Calculated properties

Sr3MgTa2O9 (P-3m1)
functional: r2SCAN
formation energy: -3.31 eV/atom

Ba4Ru3O10 (Cmce), (010) slab, terminated by O over Ba and RuO, from the bulk band edges
functional: HSE06
ionization energy: 3.24 eV